Computed values

Experimentally, undoped AlP (phase not stated) has a band gap of 2.5 eV (indirect, at low temperature). PBE0 gives Si at the P position (Si$_\text{P}$) in wurtzite AlP (1/18 substitution) a calculated largest gap near E$_F$ of 1.788 eV, a calculated HOMO-LUMO energy gap ΔE$_{HL}$ of 0.920 eV, a total spin magnetic moment of the cell of 1 μB and a maximum atom-resolved spin moment of 0.165 μB.
GGA-PBEsol gives BaSrZrTiO$_6$ (F$\bar{4}$3m) (remark: doubtful: the cell and its end members may not have kept one structure) an enthalpy of mixing ΔH$_{mix}$ from the Fm$\bar{3}$m end members Ba$_2$ZrTiO$_6$ and Sr$_2$ZrTiO$_6$ of 4.475 meV/atom.
GGA-PBEsol gives a (110) slab of CaF2-type CoSi$_2$ (thickness t = 7.5 Å) a DOS within ~0.2 eV of E$_F$ of 0.645 states/eV per atom.
PET-OMat-S+D3(BJ) (machine-learned potential) predicts that a (010) slab of In$_2$ScAlN$_4$ (Cm) (thickness t = 8.6 Å) has a γ$_{surf}$ of 1.70 J/m^2.